Computed values

4H-SiC (P63mc), Nb on Si's site, 4H polytype, charge 0, spin 1/2, on the quasi-cubic site of Si, about C1 symmetry, nucleus: Si with 4 C at 1.85 to 1.89 Å, 3.16 Å from the atom with the most spin
functional: r2SCAN on HSE06 geometries
remark: not fully relaxed; the isotropic part lacks core polarization
isotropic hyperfine constant a(²⁹Si): -54.8 MHz
A_dip(²⁹Si) (A∥ = A_iso + 2A_dip): -2.47 MHz